DFT results

compound, space group, case, method, remark, bulk elastic modulus [GPa]
Hf3Ti3CN2, P31m, -, PET-OMat-S (machine-learned potential), doubtful: the cell is unstable against strain in DFT, 150
GaAlNSb, Pmc21, -, PBEsol, -, 88
Pt2CoAl4, P4/mmm, -, HSE06, -, 157
AuCu3-type UPb3, -, -, r2SCAN, not the ground state; doubtful: the cell isn't fully relaxed, 78
ordered Cs0.5K2.5P, P3m1, on the lattice of RbK5P2, r2SCAN, -, 17
BeCuGaSe3, Cc, -, PET-OMat-S+D3(BJ) (machine-learned potential), -, 72
V8Ni, I4/mmm, -, MACE-MPA-0 (machine-learned potential), -, 193
CdHg5S2Te4, P3m1, -, PET-OMat-S (machine-learned potential), -, 36